Computed values

At the DFT-PBE level, cubic elemental manganese (space group Fm-3m) (remark: doubtful: it includes the strain energy of another functional's geometry) shows a relative energy E_rel (reference: P4132 structure) of 32.94 meV/atom.